Simulation summary

Sc2MnNi2Sn (P-3m1) | MACE-MPA-0 (machine-learned potential) | G_VRH: 35.07 GPa | E_Hill: 91.81 GPa | elastic stiffness coefficient c11: 113.7 GPa | elastic stiffness coefficient c12: 63.59 GPa | elastic stiffness coefficient c13: 47.29 GPa | elastic stiffness coefficient c33: 185.9 GPa
SbNS2F6 (C2/m, monoclinic), at 2 GPa | r²SCAN+D3(BJ) | lowest zone-center optical phonon frequency (negative if imaginary): 70.80 cm⁻¹
trititanium aluminide (I4/mmm, tetragonal) | rSCAN | computed bandgap energy: 0.0 eV; vs measured: Ti3Al (P63/mmc): band gap = 0 eV (metallic, no gap)
Ir3NiSi2 (P-4m2) | SCAN+rVV10 | formation enthalpy: -0.5 eV per atom
Li4Pt2Ba (I4/mmm, tetragonal) | MACE-MPA-0 (machine-learned potential) | average volume per atom: 18 Å3/atom
SnAlPd (F-43m, cubic) | rev-vdW-DF2 | computed bandgap energy: 0.0 eV
Al3Ni2Ru (P4/mmm, tetragonal) | PET-OMat-S (machine-learned potential) | formation enthalpy: -0.7 eV per atom
MoNiAl (P-6m2) | SCAN+rVV10 | average volume per atom: 13 Å3/atom
strontium carbide-I, +2.4% biaxial strain in the (110) plane | PBEsol | lowest zone-center optical phonon frequency (negative if imaginary): 167.4 cm⁻¹
GeSi7 (P3m1), -1% biaxial strain in the (10-10) plane | GFN1-xTB (tight binding) | computed Eg^dir: 0.789 eV
InLu3Mg2 (P-3m1, trigonal) | PBEsol | K0: 55 GPa
LiCd2InSe2S2 (Fmm2) | r²SCAN+D3(BJ) | orientationally averaged effective hole mass (harmonic average): 0.452 m₀
B3N2P (I-4m2, tetragonal) | PBEsol | Debye temperature from elastic constants: 1449 K
AgCoTe4 (P2/m, monoclinic) | BEEF-vdW (remark: without LO-TO splitting) | highest phonon wavenumber at q = 0 (without LO–TO splitting): 224 cm⁻¹
Pb3SnSe3Te (R3m, rhombohedral) | mBEEF (remark: doubtful) | orientationally averaged effective hole mass (harmonic average): 0.471 m₀
PtMgCuSb (F-43m, cubic) | HSE06 | computed bandgap energy: 0.0 eV